DFT results

compound	space group	functional	net spin moment [μB/atom]
MgAl2O4 spinel	Fd-3m	GGA-PBEsol	0.00